the gas-phase dissociative ionization e⁻ + FeMe2 → FeMe⁺ + CH3 + 2 e⁻ was studied in PBE0-D3(BJ)//ωB97X-D3(BJ) (remark: not checked against measurements), where its thermochemical threshold at 0 K equals 9.57 eV.
An O atom (neighbours Ga at 1.84 Å (which has 4 O), In at 2.08 Å (5 O), In at 2.14 Å (5 O), Zn at 2.32 Å (5 O); 2.85 Å from the defect) at an O vacancy holding two H (charge 0; as two H on metals; the missing O was bonded to 2 In, 1 Ga and 1 Zn; nearest metals Ga at 2.0 Å, In at 2.4 Å, Zn at 2.4 Å, In at 2.5 Å and In at 3.2 Å) in amorphous In-Ga-Zn-O (In:Ga:Zn = 4:1:1) was studied in LAK ΔSCF on r²SCAN geometries (remark: not checked against measurements; a learned potential made the glass), where its O 1s binding energy relative to the average for oxygen in the defect-free film equals 0.76 eV.
Al(CH3CH(CH2)CH3)I2 adsorbed on Al-terminated γ-TiAl(110) was studied in optB88-vdW//rev-vdW-DF2 (remark: the same calculation in rev-vdW-DF2 missed its lab check; some starts fell apart, so it may be short-lived), where its adsorption energy, with more negative values meaning stronger binding equals -2.01 eV and its formation energy (reference phases: Al(s), CH4(g), HI(g), H2(g)) equals -1.63 eV.
Within HISS, a tungsten dopant on a gallium site in zinc-blende GaP (net spin moment: 2 μB for charge +1, 1 μB for charge 0) (remark: this method missed its lab check) is found to have an E(0/+) - E_VBM of 1.26 eV and a donor ionization energy (0/+) of 1.28 eV.